Relaxed structures from a DFT study of a recoiling Te atom in Sb2Te3; tetradymite structure, bonded to 3 Sb, 140-atom cell at 0 K, at r2SCAN+rVV10's lattice, 100° from pointing at a bonded neighbour, on a line that passes 1.7 Å from the Te atom 3.5 Å ahead

They can include metastable forms, forms that only their symmetry keeps from distorting, and reference structures, such as a clean host or a free molecule. Many lattices were held, and may come from another functional. Learned potentials proposed many of the starting structures, and made any amorphous part.

A supercell after a recoil (56 Sb and 84 Te atoms), relaxed in r2SCAN:
140
Lattice="-10.7144 -8.6604 -10.3616 -6.4286 13.6091 -10.3616 8.5715 -12.3719 -10.3616" pbc="T T T"
Te -6.49 -6.21 -27.534
Te -4.332 -14.85 -24.469
Te -6.471 -11.165 -24.476
Te -4.328 -7.488 -24.508
Te -8.626 -7.427 -24.486
Te -6.384 -3.802 -24.466
Te -2.138 -3.77 -24.505
Te -12.844 -0.009 -24.471
Te -10.774 -3.678 -24.345
Sb -2.145 -1.287 -22.86
Sb -6.507 -8.719 -22.801
Sb -2.17 -8.709 -22.797
Sb -4.309 -5.057 -22.816
Sb -6.389 -1.317 -22.811
Sb -4.281 -12.427 -22.716
Sb -8.591 -4.975 -22.735
Sb -10.742 -1.195 -22.697
Te -4.389 -2.473 -20.942
Te -6.499 1.205 -20.854
Te -2.189 -13.64 -20.765
Te -4.314 -9.9 -20.776
Te -6.439 -6.211 -20.811
Te -2.149 -6.221 -20.788
Te -12.828 -2.451 -20.831
Te -8.588 -2.483 -20.79
Te -0.043 -2.517 -20.847
Te -2.21 1.208 -20.836
Te -10.747 1.257 -20.792
Sb -2.134 -18.718 -19.029
Sb -4.463 -14.883 -18.885
Sb -2.211 -11.09 -18.88
Sb -0.023 -7.411 -18.886
Sb 2.12 -3.703 -18.886
Sb -4.389 -0.014 -18.883
Sb -2.237 3.639 -18.874
Sb -6.499 3.654 -18.861
Sb -6.459 -11.161 -18.772
Sb -8.596 -7.476 -18.847
Sb -4.324 -7.419 -18.807
Sb -2.163 -3.75 -18.817
Sb -10.709 -3.712 -18.801
Sb -6.493 -3.737 -18.819
Sb -0.097 -0.056 -18.849
Sb -12.878 0.032 -18.847
Sb -8.629 -0.003 -18.841
Sb -15.039 3.672 -18.829
Sb -10.771 3.706 -18.809
Sb 0.073 -14.601 -18.307
Te -0.039 -4.943 -17.154
Te -2.232 -1.268 -17.166
Te 2.072 -1.265 -17.15
Te -4.355 2.412 -17.153
Te -0.063 2.4 -17.209
Te -6.506 6.131 -17.157
Te -4.315 -12.409 -17.148
Te 0.186 -12.008 -17.08
Te -6.457 -8.68 -17.108
Te -2.164 -8.654 -17.149
Te 2.157 -8.606 -17.135
Te -8.583 -4.98 -17.12
Te -4.329 -4.948 -17.115
Te -6.485 -1.251 -17.145
Te -10.744 -1.238 -17.123
Te -12.919 2.464 -17.109
Te -8.622 2.452 -17.121
Te -10.756 6.168 -17.146
Te -2.897 -16.621 -16.983
Te -1.499 -14.513 -15.814
Te 2.122 -13.64 -14.15
Te 4.23 -9.909 -14.152
Te -6.449 8.596 -14.164
Te -0.133 -9.951 -14.097
Te -8.594 -9.896 -14.125
Te -4.308 -9.925 -14.128
Te -10.754 -6.175 -14.109
Te -6.481 -6.165 -14.097
Te -2.227 -6.189 -14.135
Te 2.061 -6.211 -14.14
Te -8.622 -2.471 -14.087
Te -0.074 -2.459 -14.14
Te -4.364 -2.44 -14.116
Te -10.749 1.199 -14.091
Te -6.482 1.219 -14.091
Te -2.208 1.228 -14.085
Te -8.608 4.914 -14.14
Te -4.29 4.929 -14.135
Sb -2.237 -11.409 -12.607
Sb 6.369 -11.17 -12.472
Sb -6.457 -11.14 -12.463
Sb 2.099 -3.734 -12.465
Sb -6.458 3.691 -12.451
Sb -4.3 7.391 -12.461
Sb -6.433 11.074 -12.502
Sb 2.062 -11.174 -12.443
Sb -0.088 -7.452 -12.425
Sb 4.231 -7.459 -12.441
Sb -8.61 -7.356 -12.365
Sb -4.326 -7.439 -12.425
Sb -10.765 -3.72 -12.396
Sb -6.456 -3.688 -12.403
Sb -2.173 -3.716 -12.437
Sb -4.342 -0.007 -12.391
Sb -0.027 -0.016 -12.402
Sb -2.166 3.678 -12.378
Sb -8.584 7.373 -12.423
Sb -8.614 -0.048 -12.343
Te -2.213 -8.734 -10.457
Te 2.056 -8.695 -10.478
Te 6.349 -8.702 -10.474
Te -0.094 -4.954 -10.486
Te 4.185 -4.955 -10.471
Te 2.107 -1.26 -10.46
Te -4.252 2.537 -10.462
Te -4.312 9.879 -10.461
Te -6.477 -8.65 -10.42
Te -8.618 -4.915 -10.421
Te -4.334 -4.94 -10.434
Te -2.17 -1.24 -10.432
Te -8.576 2.484 -10.447
Te -0.002 2.475 -10.434
Te -6.427 6.171 -10.448
Te -6.511 -1.251 -10.349
Sb -2.205 -6.32 -8.593
Sb -6.473 -6.2 -8.499
Sb 2.022 -6.216 -8.47
Sb -0.069 -2.52 -8.458
Sb -2.145 1.237 -8.473
Sb -6.324 1.353 -8.52
Sb -4.248 -2.489 -8.436
Sb -4.283 4.999 -8.447
Te 4.12 -7.434 -6.821
Te 2.091 -3.755 -6.762
Te -2.153 -3.741 -6.775
Te -4.264 0.038 -6.768
Te -0.013 -0.008 -6.778
Te -2.151 3.725 -6.758
Te -4.299 7.467 -6.78
Te -6.333 -3.71 -6.677
Te -2.152 -1.268 -3.821
Te -0.056 -0.09 -0.142

A supercell after a recoil (56 Sb and 84 Te atoms), relaxed in r2SCAN:
140
Lattice="-10.7144 -8.6604 -10.3616 -6.4286 13.6091 -10.3616 8.5715 -12.3719 -10.3616" pbc="T T T"
Te -6.493 -6.19 -27.443
Te -12.838 0.041 -24.551
Te -4.332 -7.511 -24.532
Te -8.63 -7.446 -24.52
Te -6.343 -3.818 -24.506
Te -2.163 -3.753 -24.541
Te -10.677 -3.627 -24.528
Te -6.477 -11.159 -24.426
Te -4.309 -14.807 -24.313
Sb -4.298 -5.073 -22.89
Sb -10.561 -0.864 -22.932
Sb -6.488 -8.713 -22.803
Sb -2.148 -8.723 -22.792
Sb -8.657 -4.964 -22.838
Sb -6.325 -1.392 -22.783
Sb -2.149 -1.166 -22.842
Sb -4.279 -12.352 -22.57
Te -4.389 -2.484 -20.948
Te -0.113 -2.499 -20.878
Te -12.815 -2.427 -20.936
Te -6.577 1.184 -20.858
Te -2.202 -13.601 -20.778
Te -4.33 -9.876 -20.763
Te -6.452 -6.19 -20.809
Te -2.165 -6.204 -20.78
Te -8.632 -2.456 -20.834
Te -10.829 1.236 -20.831
Te -2.251 1.206 -20.837
Sb -10.707 -3.692 -18.98
Sb 2.003 -3.653 -18.972
Sb -8.605 -7.396 -18.861
Sb -0.128 -7.373 -18.948
Sb -6.54 -3.709 -18.899
Sb -12.928 -0.024 -18.919
Sb -4.428 0.009 -18.88
Sb -0.173 -0.013 -18.851
Sb -2.25 -11.096 -18.761
Sb -4.357 -7.368 -18.834
Sb -2.189 -3.748 -18.784
Sb -8.705 -0.052 -18.78
Sb -6.573 3.642 -18.761
Sb -15.099 3.668 -18.793
Sb -10.848 3.725 -18.76
Sb -2.212 -18.662 -18.739
Sb -2.271 3.75 -18.718
Sb -6.367 -11.151 -18.61
Sb -0.074 -14.723 -18.179
Te -3.118 -16.071 -17.83
Te 2.088 -8.679 -17.289
Te -8.629 -4.948 -17.177
Te -0.072 -4.928 -17.164
Te -10.81 -1.292 -17.153
Te 2.023 -1.273 -17.168
Te -2.281 -1.247 -17.158
Te -4.261 -12.369 -17.122
Te 0.17 -12.063 -17.11
Te -6.498 -8.607 -17.097
Te -2.18 -8.6 -17.143
Te -4.379 -4.93 -17.142
Te -6.536 -1.258 -17.145
Te -12.965 2.422 -17.121
Te -8.697 2.417 -17.071
Te -4.41 2.404 -17.116
Te -0.11 2.389 -17.106
Te -10.792 6.146 -17.149
Te -6.579 6.127 -17.125
Te -1.672 -14.896 -15.773
Sb 4.189 -7.521 -15.637
Te -8.669 -9.869 -14.157
Te -4.39 -2.496 -14.156
Te -2.206 1.191 -14.17
Te -8.636 4.888 -14.172
Te -4.328 4.956 -14.22
Te -6.477 8.63 -14.2
Te 2.073 -13.609 -14.147
Te -0.21 -9.974 -14.08
Te -4.387 -9.894 -14.143
Te -10.779 -6.165 -14.052
Te -6.517 -6.186 -14.091
Te -2.233 -6.217 -14.121
Te -8.661 -2.493 -14.063
Te -0.044 -2.509 -14.11
Te -10.774 1.19 -14.053
Te -6.49 1.198 -14.141
Te 4.2 -9.964 -14.006
Te 2.053 -6.201 -13.991
Sb -2.118 3.712 -12.614
Sb -8.614 7.415 -12.556
Sb -2.424 -11.415 -12.539
Sb -6.568 -11.098 -12.53
Sb 0.003 -0.077 -12.457
Sb -4.395 -0.042 -12.543
Sb -6.46 3.643 -12.506
Sb -4.334 7.398 -12.548
Sb -6.496 11.164 -12.474
Sb 1.878 -11.18 -12.353
Sb -4.377 -7.464 -12.395
Sb -0.185 -7.537 -12.371
Sb -2.123 -3.754 -12.448
Sb -6.497 -3.748 -12.438
Sb 6.438 -11.091 -12.285
Sb -8.666 -7.337 -12.31
Sb -10.746 -3.725 -12.306
Sb 2.25 -3.696 -12.246
Sb -8.732 -0.088 -12.249
Sb 4.217 -7.412 -12.033
Te -4.228 2.475 -10.576
Te -2.252 -8.745 -10.452
Te -0.098 -4.987 -10.47
Te 2.112 -1.242 -10.476
Te -8.574 2.492 -10.484
Te -0.019 2.483 -10.531
Te -6.469 6.193 -10.524
Te -4.362 9.899 -10.46
Te -6.506 -8.675 -10.414
Te 2.008 -8.711 -10.4
Te 6.374 -8.686 -10.392
Te -8.638 -4.957 -10.41
Te -4.369 -4.968 -10.434
Te 4.255 -4.954 -10.359
Te -2.167 -1.278 -10.437
Te -6.548 -1.312 -10.343
Sb -4.252 4.967 -8.918
Sb -6.349 1.184 -8.665
Sb -2.202 -6.261 -8.593
Sb -6.486 -6.191 -8.515
Sb -4.288 -2.516 -8.502
Sb -0.055 -2.543 -8.487
Sb -2.142 1.12 -8.544
Sb 2.074 -6.254 -8.303
Te -2.125 3.676 -6.917
Te -4.375 7.477 -6.919
Te 4.143 -7.445 -6.776
Te -2.158 -3.751 -6.806
Te -4.277 -0.004 -6.836
Te -0.025 -0.023 -6.808
Te 2.121 -3.757 -6.693
Te -6.328 -3.745 -6.686
Te -2.186 -1.198 -3.782
Te -0.079 -0.085 -0.129

A supercell after a recoil (56 Sb and 84 Te atoms), relaxed in r2SCAN:
140
Lattice="-10.7144 -8.6604 -10.3616 -6.4286 13.6091 -10.3616 8.5715 -12.3719 -10.3616" pbc="T T T"
Te -6.467 -6.24 -27.543
Te -4.324 -14.835 -24.498
Te -6.464 -11.132 -24.485
Te -8.604 -7.454 -24.506
Te -4.349 -7.471 -24.483
Te -6.46 -3.762 -24.508
Te -2.212 -3.76 -24.525
Te -10.77 -3.739 -24.53
Te -13.018 -0.103 -24.466
Sb -8.648 -4.996 -22.878
Sb -4.311 -12.373 -22.764
Sb -2.217 -8.712 -22.772
Sb -4.337 -4.988 -22.807
Sb -10.768 -1.306 -22.808
Sb -6.437 -1.283 -22.793
Sb -2.176 -1.267 -22.811
Sb -6.368 -8.729 -22.686
Te -10.758 1.208 -20.862
Te -6.468 1.213 -20.879
Te -2.174 1.173 -20.861
Te -2.192 -13.588 -20.844
Te -4.295 -9.929 -20.808
Te -0.115 -9.94 -20.818
Te -6.482 -6.203 -20.787
Te -2.187 -6.213 -20.809
Te -8.635 -2.497 -20.849
Te -4.305 -2.521 -20.805
Te -0.03 -2.526 -20.826
Sb -4.299 -14.952 -18.986
Sb -2.16 -18.605 -18.915
Sb -6.712 -11.061 -18.947
Sb -0.03 -7.459 -18.938
Sb -8.77 -7.334 -18.863
Sb -4.34 -7.289 -18.87
Sb -10.812 -3.696 -18.887
Sb -2.168 -3.694 -18.882
Sb -12.903 -0.006 -18.884
Sb -8.649 -0.014 -18.897
Sb -4.306 -0.026 -18.861
Sb -0.034 -0.023 -18.908
Sb -15.024 3.694 -18.917
Sb -10.77 3.687 -18.906
Sb -6.5 3.699 -18.896
Sb -2.195 3.652 -18.886
Sb -0.061 -14.789 -18.785
Sb -6.493 -3.677 -18.843
Sb 2.074 -3.721 -18.794
Te -2.158 -16.191 -17.215
Te -0.105 -12.399 -17.179
Te -6.632 -8.588 -17.208
Te -0.001 -4.955 -17.167
Te -8.68 -4.917 -17.157
Te -4.358 -4.901 -17.153
Te -10.771 -1.237 -17.178
Te -6.482 -1.225 -17.163
Te -2.171 -1.244 -17.167
Te 2.122 -1.242 -17.175
Te -4.332 2.447 -17.185
Te -12.9 2.456 -17.191
Te -8.62 2.455 -17.19
Te -0.028 2.451 -17.202
Te -10.768 6.14 -17.183
Te -6.494 6.14 -17.184
Sb -3.992 -10.47 -17.134
Te 2.074 -8.709 -17.149
Te -2.02 -8.297 -16.956
Te -4.442 -13.157 -16.682
Te -4.299 -9.991 -14.265
Te 2.125 -13.674 -14.156
Te -8.654 -9.959 -14.18
Te 0.002 -9.939 -14.173
Te 4.262 -9.902 -14.187
Te -10.757 -6.194 -14.167
Te -6.494 -6.153 -14.185
Te 2.11 -6.19 -14.167
Te -8.646 -2.455 -14.172
Te -4.333 -2.457 -14.162
Te -0.034 -2.468 -14.173
Te -2.218 1.227 -14.186
Te -4.382 4.907 -14.158
Te -6.505 8.599 -14.197
Te -2.091 -13.708 -14.142
Te -2.181 -6.087 -14.133
Te -10.777 1.226 -14.15
Te -6.502 1.242 -14.137
Te -8.651 4.906 -14.144
Sb -0.096 0.047 -12.558
Sb -2.093 -11.229 -12.501
Sb 2.139 -11.181 -12.485
Sb 6.439 -11.157 -12.535
Sb -8.639 -7.385 -12.467
Sb 4.264 -7.439 -12.483
Sb -4.339 -7.283 -12.467
Sb -6.498 -3.678 -12.489
Sb 2.117 -3.732 -12.493
Sb -8.627 -0.006 -12.469
Sb -2.292 3.706 -12.451
Sb -4.401 7.329 -12.471
Sb -8.621 7.385 -12.508
Sb -6.486 11.109 -12.515
Sb -6.601 -11.237 -12.445
Sb -0.027 -7.441 -12.435
Sb -2.173 -3.68 -12.442
Sb -10.76 -3.612 -12.364
Sb -4.382 -0.006 -12.431
Sb -6.604 3.659 -12.335
Te -4.346 -4.995 -10.554
Te -6.468 -8.682 -10.509
Te -2.193 -8.684 -10.518
Te 2.099 -8.694 -10.513
Te 6.394 -8.738 -10.535
Te -8.605 -4.978 -10.521
Te -0.059 -4.97 -10.488
Te 4.237 -4.951 -10.456
Te -6.48 -1.258 -10.494
Te -2.212 -1.219 -10.452
Te -4.362 2.468 -10.495
Te -0.108 2.49 -10.499
Te -6.497 6.167 -10.452
Te -2.224 6.167 -10.505
Te -4.318 9.877 -10.536
Te 2.065 -1.249 -10.417
Sb -6.498 -6.233 -8.503
Sb -2.192 -6.243 -8.537
Sb 2.09 -6.227 -8.532
Sb -0.145 -2.485 -8.468
Sb -4.359 -2.438 -8.462
Sb -2.254 1.238 -8.529
Sb -4.372 4.908 -8.488
Sb -6.627 1.175 -8.413
Te 4.242 -7.512 -6.876
Te -6.481 -3.755 -6.811
Te -2.228 -3.77 -6.796
Te 2.036 -3.75 -6.828
Te -4.358 -0.025 -6.789
Te -0.119 0.001 -6.797
Te -2.206 3.692 -6.804
Te -4.307 7.394 -6.796
Te -2.203 -1.302 -3.841
Te -0.037 -0.059 -0.177
